We ran SCAN on HfMoS2Te2 in P-6m2 (remark: doubtful: it includes the strain energy of another functional's geometry) and found that its heat of formation is -0.92 eV atom⁻¹.
When K4Na4SOSe2 in I4mm is calculated with r2SCAN, the conduction-band effective mass is 0.32 m₀.
When Hg5S4Te in I-4 is calculated with PBEsol, the lowest optical phonon frequency at Γ (imaginary shown as negative) is 24.70 cm⁻¹, the κl,avg (300 K) is 0.829 W/m-K, the phonon thermal conductivity κph in the plane normal to c at 300 K is 0.845 W/m-K, the κph ∥ c at 300 K is 0.797 W/m-K and the mean κ_lat of the monoisotopic crystal at T = 300 K is 0.830 W/m-K.
We ran LDA on Zr3WSSe7 in Pm and found that its mean density of states in a window of roughly ±0.4 eV centred on EF is 0.509 states/eV per atom.